First-principles data

crystal  symmetry  system  theory  remark  result
Ag4Cu  -  (0001)-oriented film, approximately 11 Å thick, {111} in cubic notation, with palladium replacing the outermost silver  DFT (r2SCAN)  -  vacuum work function 5.21 eV
Sn3Si4C3  Cm, No. 8  neutral vacant silicon site (next to 3 Si), relative to the pure elements, supercell of 30 atoms  N12  doubtful: it includes the strain energy of another functional's geometry  energy of formation 0.82 eV
ZrRhGa  P-62m, No. 189  scandium substitutional on zirconium, 16.7% Sc doping  hybrid DFT (HSE06)  doubtful: the cell's symmetry or starting geometry may have kept it from a lower structure  N(E) within ~0.4 eV of EF 0.487 states/eV per atom
Nb6Si5  C2/c, No. 15  -  DFT (r2SCAN)  -  length of lattice vector a 9.477 angstrom; b lattice parameter 16.79 angstrom; c-axis lattice parameter 5.192 angstrom
Sc2MnRh3  Cmmm  (100) surface, 6.5 Å film  DFT (LDA)  -  N(E) within ~0.2 eV of EF 0.610 states/eV per atom; spin polarization near EF -13.04 %; highest spin moment of any atom 4.078 Bohr magnetons
TiMoSeTe3  C2/m, No. 12  free-standing 2D crystal, 2 monolayers  hybrid DFT (HSE06)  -  vacuum work function 5.50 eV
Mg5Zr2Ta2  Immm, No. 71  -  AM05  -  N(E) within ~0.4 eV of EF 0.684 states/eV per atom
YInBi2  P4/mmm, No. 123  -  hybrid DFT (HSE06)  doubtful: it includes the strain energy of another functional's geometry  formation energy -0.49 eV atom⁻¹
(010) ordered Hf0.25Ti1.75N surface  Imm2, No. 44  10.4 Å thick film  hybrid DFT (HSE06)  -  N(E) within ~0.2 eV of EF 0.392 states/eV per atom
MnGa2SbO8  Cmmm, No. 65  -  hybrid DFT (HSE06)  -  N(E) within ~0.4 eV of EF 0.100 states/eV per atom; spin polarization near EF 99.73 %; highest spin moment of any atom 2.664 Bohr magnetons
infinite-layer SrCuO2  P4/mmm  Sn substituting for Cu, 1 in 8  DFT (LDA)  -  N(E) within ~0.4 eV of EF 0.123 states/eV per atom
(10-10) LaNi3Si2 surface  P6_3/mmc, No. 194  10.2 Å thick film  DFT (r2SCAN)  -  average nearest-neighbor distance 2.402 angstrom; separation of the film's two opposite outermost atomic planes 8.929 angstrom; shortest nearest-neighbor distance 2.166 angstrom
Sr2AgBi  Fm-3m, No. 225  neutral vacant strontium site, 32-atom simulation cell  GAM  -  calculated gap between the highest occupied and lowest unoccupied levels 0.000 eV
GeSi5  P2  neutral Ge vacancy, 48-atom cell, Ge-rich  DFT-PBEsol  -  energy of formation 3.39 eV
ordered LiIn0.5Ga0.5S2  I-4, No. 82  tin substitutional on indium, site fraction 1/4  DFT-PBEsol  -  calculated widest DOS gap near the Fermi level EF 1.568 eV; calculated gap between the highest occupied and lowest unoccupied levels 0.000 eV
(010) LaPd2Sn2 surface  C2/m, No. 12  13.6 Å thick film  DFT (r2SCAN)  -  vacuum work function 3.96 eV